Computed values

The recoil ejection of SiF from the surface of Si₀.₅Ge₀.₅(100)-2×1:H (one per dimer atom) after H→F exchange at 0.8 per nm² (kick along the outward normal to the group SiF as a whole, which has 2 Si-Si and 1 Si-Ge bonds to the surface and whose Si lies 1.57 Å below the highest atom, 1.22 nm² cell at 0 K, one trajectory after a recoil of 8.598 eV) was studied in r2SCAN molecular dynamics, where its magnetization integrated over the atomic spheres of the SiF at 8.8 fs equals 0.00 μB, its magnetization integrated over the atomic spheres of the SiF at 19.3 fs equals 0.00 μB, its magnetization integrated over the atomic spheres of the SiF at 29.8 fs equals 0.01 μB, its magnetization integrated over the atomic spheres of the SiF at 44.8 fs equals 0.01 μB, its magnetization integrated over the atomic spheres of the SiF at 59.8 fs equals 0.00 μB and its magnetization integrated over the atomic spheres of the SiF at 77.8 fs equals 0.00 μB.